DFT results

Within RPBE//rev-vdW-DF2, MoCl5 adsorbed on Si-terminated tetragonal MoSi2(112) precovered with 6.5 CH3 per nm² (1.24 nm² cell) (remark: the layer has a lower arrangement that the search missed; may include a further rebuilding of the surface; a rough estimate, and no saddle; the path's top lies elsewhere) is found to have an energy barrier for the molecule to penetrate the adlayer, relative to the gas phase of 2.62 eV.